DFT (r2SCAN) gives Cr2FePt9 (P4/mmm) a density of states within about 0.4 eV of the Fermi level of 0.914 states/eV per atom, a spin polarisation near the Fermi level of 37.85 % and a largest spin moment on one atom of 3.612 μB.

HSEsol predicts that the neutral point defect V_Y in YZnIn6 (P4/mmm) (cell size N_atoms = 32) has a density of states within about 0.4 eV of the Fermi level of 0.413 states/eV per atom.

hybrid DFT (HSE06) predicts that the point defect Hf_V in Y2V2O7 (Fd-3m) (substituted fraction x = 1/8) has a density of states within about 0.4 eV of the Fermi level of 0.000 states/eV per atom, a net spin moment of the cell of 7 μB and a largest spin moment on one atom of 0.886 μB.

HSE06+D3(BJ) gives Hf2TiTaS2Te5Se (Pm) a density of states within about 0.4 eV of the Fermi level of 0.345 states/eV per atom.

hybrid DFT (HSE06) gives a neutral Nb vacancy (site 1 of 2) in Nb3MoN4 (P-6m2) (32-atom cell) a density of states within about 0.4 eV of the Fermi level of 0.362 states/eV per atom.

DFT (LDA) predicts that the point defect Hf_Ta (site 2 of 2) in Ta2NbWSi8 (P2/m) (substituted fraction x = 1/8) (remark: doubtful) has a density of states within about 0.4 eV of the Fermi level of 0.268 states/eV per atom.

DFT (r2SCAN) predicts that a (100)-oriented orthorhombic perovskite NaOsO3 surface (d_slab = 5.4 Å) has a density of states within about 0.4 eV of the Fermi level of 0.593 states/eV per atom.

DFT (PBEsol) predicts that the neutral point defect Pt_Al in PtAl4Si (P4/mmm) (cell size N_atoms = 24) has a density of states within about 0.4 eV of the Fermi level of 0.312 states/eV per atom.

MS1 predicts that the point defect Nb_Zr in Mg2ZrRh4Ge (P4/mmm) (substituted fraction x = 1/4) has a density of states within about 0.4 eV of the Fermi level of 0.305 states/eV per atom.

DFT (PBEsol) gives W3Co2Rh (P-1) a density of states within about 0.4 eV of the Fermi level of 0.842 states/eV per atom.

DFT (PBEsol) predicts that the neutral point defect V_Cu in CsCu4S3 (P4/mmm) (cell size N_atoms = 32) has a density of states within about 0.4 eV of the Fermi level of 0.548 states/eV per atom.

DFT (PBEsol) predicts that Sr2Pd (I4/mmm) has a density of states within about 0.4 eV of the Fermi level of 0.634 states/eV per atom.